DFT results

formula	symmetry	functional	average volume per atom [A^3/atom]
orthorhombic BaS₄Y₂	Cmcm, no. 63	DFT (r2SCAN)	26.0